bare Mo(110), chlorotrimethylsilane adsorbed, 1.12 nm² cell | r²SCAN+rVV10 | shortest distance from the molecule's Cl to the surface's Mo: 2.64 Å | largest Si-Cl bond stretch on adsorption: 3 % | total Bader charge of the adsorbed molecule: -0.06 e